## Cr2 Fe1 Ga1 N1 (space group P4/mmm, #123)
GGA-PBEsol results
magnetization M: 0.28 μB per atom